a-InGaO (In:Ga = 1:2), Ga atom (bonded to 4 O; 2.80 Å from the defect) at interstitial H (charge +1; as a hydroxyl; nearest metals Ga at 2.3 Å, In at 2.5 Å, Ga at 2.7 Å, Ga at 2.8 Å and In at 3.1 Å) by HSE06 on r2SCAN geometries (remark: such values missed their lab check; a learned potential made the glass) -> quadrupole coupling C_Q of ⁷¹Ga 16.0 MHz
interstitial C at the Σ5 (310)[001] symmetric tilt grain boundary in fluorite NiSi2, most stable site, one solute atom per 0.92 nm² by r2SCAN -> shortest C-Si distance from the solute 1.90 Å, shortest C-Ni distance from the solute 2.09 Å, Bader charge of the C solute -2.60 e, Voronoi volume of the C solute 9.9 Å³
the gas-phase dissociative ionization e⁻ + Ir(MeCp)(C4H6) → Ir(C4H6)⁺ + MeCp + 2 e⁻, ligand: butadiene by B2GP-PLYP-D3(BJ)//ωB97X-D3(BJ) (remark: not checked against measurements) -> thermochemical threshold energy at 0 K 11.92 eV
Pca2₁ Hf$_{0.5}$Zr$_{0.5}$O$_2$ with 6.25% Ba on cation sites, compensated by vacancies on 3.12% of O sites, (111) film at +2% biaxial strain, one quasi-random Hf15Zr15Ba2O62 cell, single domain, axis 1 the long one and 3 along the polarization as counted from fluorite by r2SCAN+rVV10 (remark: not checked against measurements; the polar phase is strongly distorted) -> elastic constant C11 269 GPa, elastic constant C22 333 GPa, elastic constant C33 350 GPa, elastic constant C23 100 GPa, elastic constant C13 77 GPa, elastic constant C12 88 GPa
a-CaMgSi$_2$O$_6$, reaction Si-O + H2O → Si-OH + H-O of one molecule with one Si-O bond, at one 1.62 Å bond picked as typical, with the attacked Si bonded to 4 O, and the leaving O to 1 Si and 2 Ca at angles of 94° and 108° to the bond by PBE0-D3(BJ) on r2SCAN+rVV10 geometries (remark: the same calculation in r2SCAN+rVV10 missed its lab check on reaction energies; a learned potential made the glass; other bonds change too; the search is unsure in glasses with a metal) -> reaction energy (from the free gas and the empty glass, negative if favourable) -0.24 eV
the reaction RuH2(PF3)3* → RuH(PF3)3* + H* on Ru(0001) by harmonic transition-state theory on optB88-vdW//rev-vdW-DF2 (remark: the same calculation in rev-vdW-DF2 missed its lab check on barriers) -> log10 of the forward rate constant in s⁻¹ (200 °C) 11.9, log10 of the forward rate constant in s⁻¹ (300 °C) 12.1, log10 of the forward rate constant in s⁻¹ (400 °C) 12.3, log10 of the backward rate constant in s⁻¹ (300 °C, per site at unit coverages) 10.4
cyclo[C(CCH)CCCHCH] adsorbed on Ir(211) by rev-vdW-DF2 -> net Bader charge on the adsorbate -0.78 e, work function change on adsorption (one adsorbate per 1.09 nm²) -0.69 eV, highest harmonic wavenumber of the adsorbate 3123 cm-1
413 MAX phase AlN$_3$Ti$_4$, r2SCAN structure by HSE06 -> mean Fermi velocity 3.95 ×10⁵ m/s
NH$_2$/H-terminated AlN(10$\bar{1}$0) (one NH$_2$ on each top-layer Al, one H on each top-layer N), Al atom (in CH3AlCl; bonded to C and Cl, and to 2 N of the surface) of the adsorbed product of the step N-H* + AlMe2Cl → N-AlMeCl* + CH4, coverage 1.08 per nm² by HSE06 ΔSCF on r2SCAN+rVV10 geometries (remark: its lab check passed, but had no case like this; the product may have lower forms) -> core-level Al 2p3/2 binding-energy shift (relative to the substrate's own line) 0.61 eV
a-HfO$_2$ with a surface OH coverage of 6.7 per nm², pivalic acid adsorbed, 1.19 nm² cell, gas at 10 Pa by transition-state theory on HSE06-D3(BJ)//r2SCAN+rVV10 (remark: not checked against measurements; one patch of a glass that a learned potential made) -> log10 of the equilibrium fractional coverage by the intact molecule, ignoring reactions (250 °C) 0.0
single W_Si defect 1.5 Å beneath the Si-terminated IrSi(011) surface, axes b < a < c by rev-vdW-DF2 (remark: this method missed its lab check on pure metals; a whole plane shifted sideways, so it may depend on the slab's size) -> substitution energy (W taken from solid W, Si returned to solid Si) 2.06 eV
amorphous In-Ga oxide (In:Ga = 1:1), Ga atom (bonded to 5 O; 2.42 Å from the defect) at interstitial H (charge +1; as a hydroxyl; nearest metals Ga at 2.4 Å, In at 2.6 Å, In at 2.6 Å, In at 2.9 Å and In at 3.2 Å) by HSE06 on r2SCAN geometries (remark: such values missed their lab check; a learned potential made the glass) -> quadrupole coupling C_Q of ⁷¹Ga -27.2 MHz
a-InGaZnO$_4$ at a low density of 5.53 g/cm³, O atom (bonded to 1 In and 2 Ga at 1.84 to 2.18 Å) (the lower in coupling of 2 such), defect-free, quenched sample 4 by HSE06 on r2SCAN geometries (remark: such values missed their lab check; a learned potential made the glass) -> quadrupole coupling C_Q of ¹⁷O 5.56 MHz
pair of neutral Al and Se atoms in vacuum, lowest electronic state found, spin-unrestricted by scalar-relativistic Hartree-Fock (remark: unlike r2SCAN's) -> net number of unpaired spins (0.35 Å apart) 1
the gas-phase dissociation Se(vinyl)Cl⁻ → Se(vinyl)⁻ + Cl by ωB97M-V//ωB97X-D3(BJ) (remark: not checked against measurements) -> dissociation energy at 0 K 2.16 eV
cubic diamond (carbon), Rh substitutional, in its lowest form at each charge by r2SCAN (remark: the spin is unsure) -> relaxation volume (charge -1, Fermi level at the valence band top) 13.1 Å³, relaxation volume (charge -1, Fermi level at the conduction band bottom) 12.2 Å³, slope of the formation energy with tensile biaxial strain in the (001) plane (charge -1, Fermi level at the valence band top, minimum over orientations) -792 meV/%, slope of the formation energy with tensile biaxial strain in the (001) plane (charge -1, Fermi level at the valence band top, maximum over orientations) -589 meV/%, slope of the formation energy with tensile strain under uniaxial stress along [110] (charge -1, Fermi level at the valence band top, minimum over orientations) -547 meV/%, slope of the formation energy with tensile strain under uniaxial stress along [110] (charge -1, Fermi level at the valence band top, maximum over orientations) -234 meV/%